First-principles data

Y2PCl3 in P4/mmm, +1.5% equibiaxial strain in (100) / DFT (PBE) (remark: doubtful) / near-Fermi-level density of states (DOS, window half-width ≈ 0.2 eV) 0.254 states/eV per atom
NiIrSi in F-43m, lattice parameters set to CoNiSi values / DFT (r2SCAN) / near-Fermi-level density of states (DOS, window half-width ≈ 0.2 eV) 0.649 states/eV per atom / average v_F 4.245 10⁵ m/s / elastic constant C11 351.0 GPa / elastic constant C12 319.4 GPa / elastic constant C44 -33.24 GPa / largest local magnetic moment (spin contribution) 0.000 μB